DFT results

r²SCAN on r²SCAN+rVV10 geometries predicts that a vacuum-separated Hf₀.₅Zr₀.₅O₂ (010) slab containing 5 cation planes and constructed from the non-centrosymmetric orthorhombic structure (space group Pca2_1) (adsorbate-free, polar along c, Hf and Zr ordered in alternate layers) (remark: not checked against measurements) has a surface energy (mean of both faces) of 2.1 J/m², an energy relative to the bulk monoclinic (P21/c) phase of 737.3 meV per cation, an energy of the crystal that it was cut from relative to the bulk monoclinic (P21/c) phase of 54.6 meV per cation and a magnitude of the difference between its faces' vacuum levels of 0.32 eV.

DFT (r2SCAN) predicts that an O atom (bonded to 1 In, 1 Ga and 1 Zn; to 2 In, 1 Ga and 1 Zn without the defect; 2.87 Å from the defect) at an O vacancy holding two H (charge +2; as one H on metal and a hydroxyl; the missing O was bonded to 1 In, 1 Ga and 1 Zn; nearest metals In at 2.0 Å, Ga at 2.0 Å, Zn at 2.5 Å, Zn at 2.9 Å and Ga at 2.9 Å) in amorphous phase of InGaZnO₄ (3 K/ps quench) (remark: such values missed their lab check; a learned potential made the glass; the sign means little, as η is near 1) has a quadrupole coupling C_Q of ¹⁷O of 2.97 MHz and a field-gradient asymmetry η of 0.92.

r²SCAN+rVV10//rev-vdW-DF2 gives the reaction AlH(CH3)2Cl* → AlH(CH3)Cl* + CH3* on Al-terminated γ-TiAl(110) (remark: this method puts whole depositions too far uphill; a bond is so stretched that an adsorbate may be little more than its pieces; the slab's lower magnetic state isn't used) a reaction energy (each species adsorbed separately) of 0.16 eV.

LDA on r²SCAN geometries gives shear displacement of 1/3[11̄00] across the (0001) slip plane in GaN (space group P6₃mc) (glide-set plane, p-type with a carrier density of 10×10²⁰ cm^-3) (remark: not checked against measurements) a unstable stacking fault energy (relaxed only along the normal) of 1801 mJ/m² and a fault energy after the whole slip (relaxed only along the normal) of 39.9 mJ/m².